Simulation summary

DFT (PBEsol) run on α-cristobalite SiO2(101) slab bearing 4.9 single silanols (≡Si-OH) per square nanometer of surface, band of the symmetric C-H stretch of CH2 bonded to C and O (the higher in wavenumber of 2 such; one mode per cell) at the reacting site after the step O-HfCl3* + glycol → O-HfCl2(OCH2CH2OH)* + HCl (earlier: HfCl4 binds at O-H and loses Cl as HCl), 1.6 nm² cell (remark: not checked against measurements; another conformer than in r2SCAN+rVV10; the product may have lower forms) finished: IR intensity per cell from the dynamic dipole normal to the surface = 5.9 km/mol